{"formula": "SrSnNbN3", "sg": "P-3m1, No. 164", "xc": "r2SCAN", "theoretical band gap [eV]": 0.00}
{"formula": "KLaRuH6", "sg": "F-43m, No. 216", "xc": "r2SCAN", "V/N [Å3/atom]": 11.9}